According to PBEsol (partly with r2SCAN force constants) + T-matrix and Boltzmann transport, interstitial C in zinc-blende BP [F-43m] (neutral, 1e20 defects/cm³) (remark: the same calculation in r2SCAN missed its lab check; from a small supercell, whose images affect the defect strongly; the force constants are rough) has a relative decrease in lattice thermal conductivity κ<sub>L</sub> at room temperature of 77 % and an excess thermal resistivity at room temperature of 6.7 m K/kW. At the PW6B95-D3(BJ)//ωB97X-D3(BJ) level, the gas-phase reaction SiH<sub>2</sub>I<sub>2</sub> + CH<sub>3</sub>SH → SiHI<sub>2</sub>SCH<sub>3</sub> + H<sub>2</sub> (remark: the same calculation in ωB97M-V missed its lab check on activation energies) shows an enthalpy of activation at 298 K (singlet pathway, from separated reactants) of 156.7 kJ mol⁻¹. At the PBE0-D3(BJ) on r2SCAN+rVV10 geometries level, the reaction Si-Si + HCl → Si-Cl + H-Si of one molecule with one Si-Si bond in SiOₓ (amorphous, x = 1.75, cell formula Si<sub>40</sub>O<sub>70</sub>) (local geometry of one site picked for a low-lying saddle point: 2.35 Å bond from the attacked Si (bound to 3 O, 1 Si) to the leaving Si (bound to 3 O, 1 Si, angles to the bond 105°, 112° and 116°)) (remark: barely checked against measurements; the glass is a bond-switching model; other bonds change too; probably about 0.2 eV too low, to judge by coupled cluster on molecules) shows an energy of the transition state with respect to the separated reactants (free molecule and glass) of 1.10 eV and an energy barrier relative to the most stable pre-reaction complex at the bond of 1.55 eV. At the DD-r2SCAN level, Sb on Si's site next to Zn on Si's site in diamond cubic Si [Fd-3m] (net spin 1 μB at charge 0 and 0 μB at charge -1) (remark: such values missed their lab check) shows an emission FWHM at 0 K for electron capture in charge state 0 of 0.14 eV. At the r2SCAN level, an N dangling bond (backed by two Ga and one Al) with Se in place of the N near the interface of Al2O3 on Al0.25Ga0.75N(0001) (interface 2 (Al<sub>2</sub>O<sub>3</sub> on N-polar Al<sub>0.25</sub>Ga<sub>0.75</sub>N(000-1)), 1.3 Å into the Al<sub>0.25</sub>Ga<sub>0.75</sub>N) (remark: one site in one model; shallow levels aren't counted) shows a charge state with the lowest formation energy at every Fermi level in the Al<sub>0.25</sub>Ga<sub>0.75</sub>N gap of 0.00 e. According to detailed balance with unit sticking on optB88-vdW//rev-vdW-DF2, AlCp adsorbed on Al-terminated Ni2Al3(10-11) (remark: the same calculation in rev-vdW-DF2 missed its lab check on binding energies) has a base-10 logarithm of the desorption rate constant in s⁻¹ at 200 °C of -1.4, a base-10 logarithm of the desorption rate constant in s⁻¹ at 300 °C of 1.6 and a base-10 logarithm of the desorption rate constant in s⁻¹ at 400 °C of 3.6. According to detailed balance with unit sticking on r2SCAN+rVV10//rev-vdW-DF2, Mo(C6H6)2 adsorbed on Si-terminated Mo5Si3(110) (remark: the same calculation in rev-vdW-DF2 missed its lab check on binding energies) has a base-10 logarithm of the desorption rate constant in s⁻¹ at 200 °C of 4.3, a base-10 logarithm of the desorption rate constant in s⁻¹ at 300 °C of 6.3 and a base-10 logarithm of the desorption rate constant in s⁻¹ at 400 °C of 7.7. At the ωB97M-V//ωB97X-D3(BJ) level, the reactant complex of the gas-phase insertion WOF4 + SiF2 → WO(SiF3)F3 (singlet) (remark: not checked against measurements) shows a relative enthalpy at 298 K (vs. separated reactants) of -41.5 kJ mol⁻¹. According to r2SCAN on HSE06 geometries, a substitutional Be impurity complexed with a substitutional Be impurity (Be<sub>C</sub>–Be<sub>C</sub>) in cubic C (carbon) [Fd-3m] (charge 0, spin 1, about C3v symmetry, nucleus: C with 4 C at 1.51 to 1.55 Å, 1.51 Å from the atom with the most spin, mean of 3 alike) has a net unpaired spin inside the atomic Voronoi polyhedron of 0.000 electrons. According to rev-vdW-DF2, the band of the O-H stretch of weakly hydrogen-bonded OH bonded to two Hf (the higher in wavenumber of 2 such; one mode per cell) at the reacting site before the step O-HfCl3* + H2O → O-HfCl2(OH)* + HCl (earlier: HfCl4 binds at O-H and loses Cl as HCl) on a-HfO<sub>2</sub> with 6.7 surface OH sites per nm² (1.2 nm² per periodic cell) (remark: one small patch, and a learned potential made the glass) has a mean length of the bonds involved in the stretch of 0.976 Å. At the RPBE//rev-vdW-DF2 level, Si<sub>2</sub>H<sub>6</sub> on NiSi(111) with mixed Ni/Si termination and a Me-amd precoverage of 1.9 per nm² (1.54 nm² cell, Me-amd: N,N'-dimethylacetamidinate) (remark: the same calculation in rev-vdW-DF2 missed its lab check on clean surfaces; an adsorbed state may be short-lived; the search may have missed a lower arrangement of the layer; the clean surface's cell may differ in width; it binds differently on the clean surface) shows a shift in adsorption energy vs. the clean surface (positive if weaker) of 0.36 eV. At the HSE06 ΔSCF on r2SCAN geometries level, a Zn atom (neighbours O at 1.97, 1.98 and 2.01 Å; H at 1.78 Å; nearest metal Zn at 3.00 Å; 1.78 Å from the defect) at an O vacancy with one H 2.7 Å away (charge -1; as H on metal; the missing O was bonded to 3 In and 1 Zn; the metals nearest to the vacant site are In at 1.5 Å, In at 2.1 Å, Zn at 2.2 Å, In at 2.4 Å and In at 3.7 Å) in amorphous In-Zn mixed oxide with a molar In-to-Zn ratio of 2:1 (remark: not checked against measurements; a learned potential made the glass; it may ionize in a larger cell; metals trap two of the electrons, and in HSE06 such forms are almost never as stable as charge +1; without the cell's charged background, about 0.2 eV higher per unit of positive charge) shows a XPS chemical shift ΔE<sub>b</sub> of the Zn 2p level relative to its mean in the defect-free film of 0.24 eV. At the optB88-vdW//rev-vdW-DF2 level, Al(CH<sub>2</sub>CHCH<sub>2</sub>)I_ads → Al(CH<sub>2</sub>CHCH<sub>2</sub>)_ads + I_ads on aluminum-terminated NiAl(100) (remark: this method puts whole depositions too far uphill) shows a ΔE of reaction with adsorbates at infinite separation of -0.23 eV. At the r2SCAN ΔSCF on r2SCAN+rVV10 geometries level, a surface O atom (bonded to H, and to Hf of the adsorbate; 0.2 Å below the adsorbate-free surface's top heavy atom) beside reacted Hf(NMe2)4 (turned into C8H26HfN4O (with H2O from the slab, on Ge and O)) on OH/H-terminated Ge(100)-(2×1) (one of each per dimer, all OH on the same side of the dimer row) (0.78 nm⁻² coverage) (remark: its lab check passed, but had no case like this; other products may be lower) shows an O 1s BE (vs. E<sub>vac</sub> of the adsorbate-free surface, one-point calibration to experiment) of 534.79 eV. At the rev-vdW-DF2//r2SCAN+rVV10 level, a neutral In atom on Si's site in bare Si(001)-(2×1) surface, biaxial strain +3.0% (in-plane supercell area 2.51 nm²) (remark: r2SCAN+rVV10 missed its lab check; a bare dimer is flat rather than buckled in some state; a structure isn't fully relaxed; on this stretched face a flat dimer may be lower; the reference has a trapped carrier, so it depends on that one's depth) shows an E<sub>seg</sub>(9→1), top layer, negative = favourable of -1.59 eV, a third-layer segregation energy between the dimer rows, referenced to the ninth layer, negative if favourable of -0.66 eV, a segregation energy to the 4th atomic layer from the 9th, between the dimer rows (negative = energetically favored) of -0.41 eV and an E<sub>seg</sub>, 9th → 6th layer (negative if favorable) of -0.11 eV. At the r2SCAN level, a free-standing 1.06 nm thick (100) film of TiN [Fm-3m] (5 atomic layers, with 5.6 F atoms/nm² adsorbed in an ordered layer on the top face, 300 K, current along [001]) (remark: not checked against measurements) shows a ballistic conductance per width G/W at -0.2 eV relative to the Fermi level of 12.0 G₀/nm, a ballistic conductance per width G/W at -0.1 eV relative to the Fermi level of 12.4 G₀/nm, a ballistic conductance per width G/W at +0.1 eV relative to the Fermi level of 14.2 G₀/nm and a ballistic conductance per width G/W at +0.2 eV relative to the Fermi level of 14.5 G₀/nm.